Computed values

HSE06 on r²SCAN geometries predicts that N on C's site at the Si core of the Frank partial of vacancy type in SiC [P63mc] (4H polytype, Burgers vector 1/4[0001], line along ⟨11-20⟩, fault plane (0001), lowest core structure found, one defect per 12.3 Å of line) (remark: the same calculation in r2SCAN missed its lab check in Si) has a defect–dislocation binding energy for q = +1, positive for attraction of 0.39 eV.